When Ba8Sb3As (space group Amm2) is calculated with SevenNet-l3i5 (machine-learned potential), the highest zone-centre vibration of the computed cell is 105.7 cm⁻¹ and the energy of mixing from Ba2As and Ba2Sb in the I4/mmm structure is 4.323 meV/atom.